First-principles data

Task: estimate the r2SCAN with semicore states result for an In atom (bonded to 5 O at 2.10 to 2.17 Å) in amorphous In-Zn-O with In:Zn = 2:1 (no defects, quench #5) (remark: such values missed their lab check, which had only other elements; a learned potential made the glass; the sign means little, as η is near 1).
Answer: quadrupole coupling C_Q of ¹¹⁵In 234 MHz